Calculated properties

single Nb atom on freestanding monolayer h-BN with a tetravacancy (one N and its three nearest neighbours missing), relaxed adsorption geometry / r2SCAN+rVV10 / net Bader charge of Nb: 2.09 e / μ_Nb (Hirshfeld): 1.01 Bohr magnetons / spin moment of the whole cell (N↑ − N↓): 1 Bohr magnetons / minimum Nb–N distance: 1.98 Å / minimum Nb–B distance: 2.63 Å
one Nb atom on free-standing monolayer 1H-NbS2 with two S vacancies, one in each face and as close as they can be, where it lands / rev-vdW-DF2 / net Bader charge of Nb: 0.65 e / μ_Nb (Hirshfeld): 0.00 Bohr magnetons / spin moment of the whole cell (N↑ − N↓): 0 Bohr magnetons / minimum Nb–S distance: 2.43 Å / shortest Nb-Nb separation: 2.51 Å
TiSi2 in Fddd, Nb substituting for Ti at the (001) stacking fault, shift vector 1/4[110], axes chosen so that b is shortest, a intermediate and c longest / r2SCAN meta-GGA / niobium Bader net charge at the nearest site to the fault plane: 0.85 e / nearest-neighbour distance of Nb at the site closest to the fault plane: 2.585 Å / Bader charge of Nb far from the fault: 0.85 e / d_NN(Nb) far from the fault: 2.581 Å / defect relaxation volume away from the fault, in the bulk-like region: 1.6 Å³
Co in P63/mmc, cleavage along a (0001) plane doped with Nb at Co sites, 4.78 Nb atoms/nm² (1 per 4 primitive surface cells), charge-neutral supercell, cleaved between atomic layers 1.98 Å apart, Nb on the relaxed cleavage surface / DFT (PBEsol) / Nb Bader charge: 0.90 e / minimum Nb-Co distance: 2.474 Å / signed perpendicular distance Δz of Nb above the outermost atom of the host: 0.28 Å / atomic magnetic moment of niobium: 0.48 Bohr magnetons
hydroxylated α-cristobalite SiO2(101) (single silanols, 4.9 OH/nm²), Nb atom (bonded to 5 F, and to O of the surface) of intact adsorbed NbF5, surface coverage 0.61 nm⁻² / r2SCAN on r2SCAN+rVV10 geometries / Bader atomic charge q(Nb) in the electronic ground state: 3.07 e
Cu in Fm-3m, substitutional Nb on the Cu site at the maximum of the generalized stacking fault energy (GSFE) curve for 1/2[1-10] slip on the (110) plane / r2SCAN meta-GGA / niobium Bader net charge at the nearest site to the fault plane: 1.15 e / nearest-neighbour distance of Nb at the site closest to the fault plane: 2.444 Å / Bader charge of Nb far from the fault: 1.10 e / d_NN(Nb) far from the fault: 2.586 Å / defect relaxation volume away from the fault, in the bulk-like region: 8.0 Å³
one Nb atom on free-standing monolayer 1H-WS2 with one W vacancy, where it lands / r2SCAN+rVV10 / net Bader charge of Nb: 1.69 e / μ_Nb (Hirshfeld): 0.11 Bohr magnetons / spin moment of the whole cell (N↑ − N↓): 1 Bohr magnetons / minimum Nb–S distance: 2.44 Å / minimum Nb–W distance: 3.16 Å
single Nb atom on freestanding 1H-TaS2 monolayer with one S vacancy in the top S layer, landing site for approach from below / rev-vdW-DF2 / net Bader charge of Nb: 1.13 e / μ_Nb (Hirshfeld): 0.00 Bohr magnetons / spin moment of the whole cell (N↑ − N↓): 0 Bohr magnetons / minimum Nb–S distance: 2.30 Å / minimum Nb–Ta distance: 2.88 Å
Au in Fm-3m, substitutional Nb solute on the Au site at a coherent (111) twin boundary / r2SCAN meta-GGA / niobium Bader net charge at the nearest site to the fault plane: 1.57 e / nearest-neighbour distance of Nb at the site closest to the fault plane: 2.881 Å / Bader charge of Nb far from the fault: 1.56 e / d_NN(Nb) far from the fault: 2.88 Å / defect relaxation volume away from the fault, in the bulk-like region: 0.3 Å³
single Nb atom on suspended graphene with a one-ring pore (six C atoms removed) and O substituted at its 6 rim sites, relaxed adsorption geometry / r2SCAN+rVV10 / net Bader charge of Nb: 0.91 e / minimum Nb–O distance: 2.27 Å
Mo in Im-3m, vacancy-mediated migration of Nb, on the Mo sublattice, in a pair with one Mo vacancy / r2SCAN meta-GGA / niobium Bader net charge in the minimum-energy state: 0.70 e / magnetic moment of Nb in the lowest-energy state: 0.0 Bohr magnetons / relaxation volume in the lowest-energy state: -4.0 Å³ / shortest Nb-Mo distance in the lowest-energy state: 2.75 Å
additional niobium atom in the amorphous TaN matrix, seeded in the largest open-volume sites and relaxed, site-averaged / r2SCAN meta-GGA (remark: a learned potential made the glass) / Bader effective charge of Nb at its stable site, positive for electron loss: 1.39 e / volume enclosed by the zero-flux surfaces around Nb at its equilibrium site: 13.7 Å³ / local magnetic moment of Nb in the relaxed position: 0.0 Bohr magnetons / shortest interatomic distance from Nb after relaxation: 2.08 Å
Rh in Fm-3m, substitutional Nb on the Rh site at the (111) intrinsic stacking fault / r2SCAN meta-GGA / niobium Bader net charge at the nearest site to the fault plane: 1.50 e / nearest-neighbour distance of Nb at the site closest to the fault plane: 2.675 Å / Bader charge of Nb far from the fault: 1.51 e / d_NN(Nb) far from the fault: 2.683 Å / defect relaxation volume away from the fault, in the bulk-like region: 3.4 Å³
Al in Fm-3m, substitutional Nb solute on the Al site at a coherent (111) twin boundary / r2SCAN (VASP) / niobium Bader net charge at the nearest site to the fault plane: -0.4 e / minimum Nb–Al separation for the site nearest the fault plane: 2.816 Å / off-site shift Δr(Nb) at the site closest to the fault: 0.00 Å / Bader charge of Nb far from the fault: -0.4 e / minimum Nb–Al distance far from the fault plane: 2.811 Å / Nb off-site displacement (far from the fault plane): 0.00 Å
additional niobium atom in the amorphous TiN matrix, seeded in the largest open-volume sites and relaxed, site-averaged / r2SCAN meta-GGA (remark: a learned potential made the glass) / Bader effective charge of Nb at its stable site, positive for electron loss: 1.32 e / volume enclosed by the zero-flux surfaces around Nb at its equilibrium site: 13.8 Å³ / local magnetic moment of Nb in the relaxed position: 0.0 Bohr magnetons / shortest interatomic distance from Nb after relaxation: 2.05 Å
Ru in P63/mmc, substitutional Nb solute on the Ru site at a coherent (10-12) twin boundary / r2SCAN meta-GGA / net Bader charge on Nb at the tighter of the fault-plane sites: 1.27 e / Nb nearest-neighbour distance at the tighter fault-plane site: 2.549 Å / Bader charge of Nb far from the fault: 1.32 e / d_NN(Nb) far from the fault: 2.67 Å / defect relaxation volume away from the fault, in the bulk-like region: 3.9 Å³